{"compound": "adsorbed Ir monomer on Mo(110) stretched biaxially by 1.5%", "method": "r2SCAN+rVV10", "remark": "this method missed its lab check on metal adatoms", "adatom binding energy relative to the free atom (negative = bound) [eV]": -7.474}
{"compound": "bare, unpassivated (10-10) AlN", "system": "N atom (bonded to 2 C and Si, and to Al of the surface; one of 2 alike) of intact adsorbed SiH(NMe2)3, 1.08 nm⁻² coverage", "method": "HSE06 ΔSCF on r2SCAN+rVV10 geometries", "remark": "its lab check passed, but had no case like this; at best metastable, as a reacted form is lower", "N 1s core-level binding energy (CLBE, from the surface's pre-adsorption vacuum level, aligned to one measured peak) [eV]": 405.52, "XPS chemical shift of N 1s from the substrate component [eV]": 4.40}
{"compound": "cobalt (Co)", "space_group": "No. 225", "system": "bound vacancy–fluorine pair, ferromagnetic, F with 9 Co neighbors, vacancy formation included, F referenced to gas-phase F2", "method": "RPBE", "remark": "not checked against measurements", "solution energy without ZPE correction [eV]": 0.78, "E_sol (with ZPE) [eV]": 0.79}
{"compound": "an isolated pair of neutral Ar and Kr atoms", "system": "lowest electronic state found, relative to the separate atoms", "method": "scalar-relativistic CCSD(T)", "remark": "the same calculation in r2SCAN missed its lab check on noble gases' repulsion below 80 eV", "interaction energy at a separation of 0.9 Å [eV]": 201.6, "interaction energy at a separation of 1 Å [eV]": 138.0, "interaction energy at a separation of 1.1 Å [eV]": 94.61, "interaction energy at a separation of 1.2 Å [eV]": 66.05, "interaction energy at a separation of 1.3 Å [eV]": 47.96, "interaction energy at a separation of 1.4 Å [eV]": 36.49}
{"compound": "amorphous InGaZnO4 (cooled at 270 K/ps)", "system": "O atom (bonded to 2 In and 2 Zn; 3.65 Å from the defect) at interstitial H (charge +1; as a hydroxyl; nearest metals Ga at 2.5 Å, In at 2.7 Å, Zn at 3.0 Å, In at 3.2 Å and Ga at 3.6 Å)", "method": "DFT-r2SCAN", "remark": "not checked against measurements; a learned potential made the glass; without the cell's charged background, about 0.2 eV higher per unit of positive charge; with the core hole its sign may differ", "O 1s binding energy shift in the initial-state approximation, relative to the O mean in the pristine film [eV]": 0.12, "initial-state ΔBE(O 1s) vs. the same atom without the defect [eV]": -0.17}
{"compound": "Ru(0001) slab with H adatoms in threefold fcc sites at full monolayer coverage", "system": "Br atom (bonded to Ru of the surface) of reacted Br2 (split into 2 × Br (on Ru)), 0.99 nm⁻² coverage", "method": "RPBE ΔSCF on r2SCAN+rVV10 geometries", "remark": "not checked against measurements; other products may be lower", "Br 3d5/2 XPS BE shift (ref. Br bonded to Br in Br2 gas, adsorbate-free surface WF added) [eV]": -5.37}
{"compound": "near-interface oxygen vacancy in a-Al2O3/a-InGaZnO4", "system": "3.2 Å from interface 1 in a-Al2O3, coordinated by 4 Al", "method": "TASK", "remark": "one site in one model; shallow levels aren't counted; the defect moves or rebonds away from this site; a lower structure may be missing", "stable charge q between the valence and conduction band edges of a-InGaZnO4 [e]": 2}
{"compound": "SnO2 (space group P42/mnm) with 1.04% of the O atoms replaced by H (5.7×10²⁰ cm⁻³)", "system": "periodic neutral impurities, r2SCAN lattice of the undoped host, spin-orbit coupling neglected", "method": "LAK on r2SCAN geometries", "remark": "not checked against measurements", "rigid-band EF − E_CBM of the pure host at equal electron concentration [eV]": 0.861, "DOS(EF) of the pristine host under equivalent rigid-band electron doping [per eV per cm³]": 1.2e+21}
{"compound": "surface-bound SiFI2 on silicon-terminated CoSi2(111)", "method": "optB88-vdW//rev-vdW-DF2", "remark": "the same calculation in rev-vdW-DF2 missed its lab check", "energy of formation from HF(g), SiH4(g), HI(g) and H2(g) [eV]": -3.86}
{"compound": "(101) face of alpha-cristobalite SiO2 carrying 4.9 hydroxyls per square nanometre as single silanols", "system": "N atom (in C6H19GaN3; bonded to 2 C and Ga; accepting an H bond from O) of reacted Ga(NMe2)3 (turned into C6H19GaN3 (with H from the slab, on O)), 0.61 nm⁻² coverage", "method": "r2SCAN+rVV10", "remark": "other products may be lower", "d_min(N–C) [angstrom]": 1.46, "N-C bond length (max) [angstrom]": 1.47, "d(N–Ga) [angstrom]": 1.91, "hydrogen-bond distance to the H of the donor O–H group [angstrom]": 1.46, "height along the surface normal, measured from the adsorbate-free slab's topmost heavy atom [angstrom]": 1.9}
{"compound": "gaseous BMe3(NH3)", "system": "name: amminetrimethylboron", "method": "ωB97M-V without VV10//ωB97X-D3(BJ)", "permanent dipole moment [D]": 4.53}
{"compound": "H-terminated Si(100)-(2×1), one H per dimer atom", "system": "etch step (*Si)2(*SiH)SiH + CF2(g) → (*Si)(*SiH)SiH-CF2-*Si (CF2 inserting into the Si-Si back bond), surface unit cell of 1.18 nm²", "method": "rev-vdW-DF2//r2SCAN+rVV10", "remark": "not checked against measurements", "adsorption energy before reaction (negative if bound) [eV]": -0.16, "ΔE_rxn (separated reactants → product) [eV]": -1.67}
{"compound": "non-crystalline SiCN hydrogenated to 39 at.% H (cell formula Si36N22C28H54)", "system": "reaction Si-C + HF → Si-F + H-C of one molecule with one Si-C bond, at one 1.85 Å bond picked as typical, with the attacked Si bonded to 1 H, 1 N and 2 C, and the leaving C to 1 H and 3 Si at angles of 106°, 110° and 116° to the bond, with the molecule beside it, before it reacts", "method": "r2SCAN+rVV10", "remark": "the glass is a bond-switching model", "Bader charge on Si at the site of attack [e]": 2.83, "net atomic charge of the leaving C from Bader analysis [e]": -2.10, "net atomic charge of the molecule's F from Bader analysis [e]": -0.80, "Bader charge on the transferred H atom [e]": 0.70}
{"compound": "Cs2AgAuCl6", "space_group": "No. 225", "system": "r2SCAN-optimized geometry", "method": "DFT-HSE06", "remark": "without dispersion, so weakly bound layers or chains may lie too far apart", "Fermi velocity averaged over the Fermi surface [×10⁵ m/s]": 6.86}
{"compound": "elementary step WOBr3* + * → WOBr2* + Br* on W(110)", "method": "optB88-vdW//rev-vdW-DF2", "remark": "the same calculation in rev-vdW-DF2 missed its lab check; a bond is so stretched that an adsorbate may be little more than its pieces; the barrier may be too low, as DFT didn't follow the whole path; the path may not begin at the reactant's pose; DFT didn't follow the whole path", "energy barrier for the surface reaction from the adsorbed initial state [eV]": 0.11}
{"compound": "a-HfO2 (6.7 OH/nm²)", "system": "H2 adsorbed on a full inhibitor layer of acetic acid (bound by AcOH + OH* → C2H3O2* + H2O; 6.7 per nm²), 1.19 nm² surface unit cell", "method": "rev-vdW-DF2//r2SCAN+rVV10", "remark": "r2SCAN+rVV10 missed its lab check on layers' densities and losses; one patch of a glass that a learned potential made", "adsorption energy of the intact molecule, negative when bound [eV]": -0.10}
{"compound": "amorphous Ga-Zn oxide (Ga:Zn = 1:5)", "system": "Zn atom (neighbours O at 1.96, 2.03 and 2.08 Å; H at 1.68 Å; nearest metal Zn at 2.81 Å; 1.68 Å from the defect) at an O vacancy holding two H (charge +2; as one H on metal and a hydroxyl; the missing O was bonded to 4 Zn; nearest metals Zn at 2.1 Å, Zn at 2.2 Å, Zn at 2.3 Å, Zn at 2.8 Å and Zn at 3.7 Å)", "method": "HSE06 on r2SCAN geometries", "remark": "such values missed their lab check; a learned potential made the glass; the sign means little, as η is near 1", "⁶⁷Zn quadrupole coupling C_Q (eQV_zz/h) [MHz]": -13.7, "asymmetry parameter η of the electric field gradient tensor": 0.88}
{"compound": "Hf-doped InGaZnO4 (R3m, 11.1% of Zn sites substituted, 1.4×10²¹ cm⁻³)", "system": "periodically doped crystal, Ga and Zn segregated by layer, neutral dopants, cell held at the pristine r2SCAN size and shape, no spin-orbit interaction", "method": "HSE06 on r2SCAN geometries", "remark": "not checked against measurements", "EF − E_CBM [eV]": 1.949}
{"compound": "amorphous indium gallium zinc oxide (In:Ga:Zn = 4:1:1 in atomic ratio) with interstitial hydrogen", "system": "N = 174 atoms, sample 2, EF − E_CBM = 0, with respect to ½H2", "method": "DFT-HSE06", "remark": "a learned potential made the glass; not checked against measurements", "defect formation energy at the lowest-energy site, q = +1 [eV]": -1.25, "defect formation energy at the lowest-energy site (q = -1, only the hydride counted for q = -1) [eV]": 0.81}
{"compound": "planar-constrained hexagonal h-GaN with 8.33% of the cations replaced by Mg and 8.33% by Ti", "system": "stress-free, Ga40Mg4Ti4N48 SQS supercell, one configuration", "method": "DFT-r2SCAN", "remark": "not checked against measurements", "unit-cell dimension a [angstrom]": 3.340, "lattice constant c [angstrom]": 4.639}
{"compound": "one Cr atom on a free-standing trigonal-prismatic (1H) WSe2 monolayer lacking one Se atom in the upper face and the Se atom directly beneath it", "method": "r2SCAN+rVV10", "remark": "this method missed its lab check; the top is a crossing of two electronic states", "transition-state energy relative to the isolated atom, for passage through the sheet [eV]": 0.10, "ETS for penetration vs. bulk Cr [eV]": 3.84, "energy difference between the penetration transition state and an adatom on the pristine sheet, positive if the transition state is higher [eV]": 0.98}
{"compound": "gaseous SnEt⁺", "system": "cation of: ethyltin", "method": "ωB97M-V//ωB97X-D3(BJ)", "multiplicity of the most stable spin state": 1}
{"compound": "amorphous In-Ga-Zn oxide (In:Ga:Zn = 1:3:6)", "system": "Zn atom (bonded to 4 O; 3.14 Å from the defect) at an O vacancy (charge +2; the missing O was bonded to 2 Ga and 2 Zn; nearest metals Zn at 2.4 Å, Ga at 2.4 Å, Zn at 2.5 Å, Ga at 3.0 Å and Zn at 3.1 Å)", "method": "HSE06 on r2SCAN geometries", "remark": "such values missed their lab check; a learned potential made the glass", "⁶⁷Zn quadrupole coupling C_Q (eQV_zz/h) [MHz]": -25.3}
{"compound": "H2SO4-mediated In–As bond scission in the InAs model cluster In(OH)2(H2O)-AsH2 in water", "system": "pathway with the new ligand coordinating to the metal first, 3 additional explicit waters, preformed etchant complex at 1 mol/L", "method": "ωB97M-V/SMD//B3LYP-D4", "remark": "this method missed its lab check; no saddle was found, so a constrained structure stands in for it; includes the metal's uptake of water; the metal may hold too few waters", "ΔG(isolated reactants → In–As cleavage TS4) at 25 °C [kJ/mol]": -15.6}